Computed values

Task: estimate the r²SCAN+rVV10 result for the clean Al(110) surface after uptake of 6.7 H atoms/nm² (cell area 0.90 nm²) (remark: a rebuilt layer, which a real surface needn't reach; from a provisional projection).
Answer: ICOHP_avg,before of retained Al–Al back bonds for surface Al that ends up bonded to 1 added H -2.07 eV and bond-averaged ICOHP for intact back bonds from surface Al with 1 added H to neighboring Al, after modification -1.93 eV

Task: estimate the r²SCAN+rVV10 result for fluorinated (0001)-oriented α-phase Al2O3 with 15.3 bridging F nm⁻², loaded with 2.9 HF nm⁻² (cell area 1.37 nm²) (remark: a rebuilt layer, which a real surface needn't reach; from a provisional projection).
Answer: ICOHP before modification, averaged over the intact back bonds between Al and lifted surface O bound to 2 added H -4.21 eV and average ICOHP of the intact O–Al back bonds after modification for a lifted surface O atom bonded to 2 added H -4.78 eV